Simulation summary

With HSE06, we obtain for Ta2NbRu3GeSi2 (Amm2) (remark: doubtful: it includes the strain energy of another functional's geometry) a ΔEf of -0.70 eV per atom.